{"formula": "AuTiS₂", "sg": "P6₃/mmc", "xc": "r²SCAN", "magnitude of the Ti spin magnetic moment with spin-orbit coupling [Bohr magnetons]": 0.66}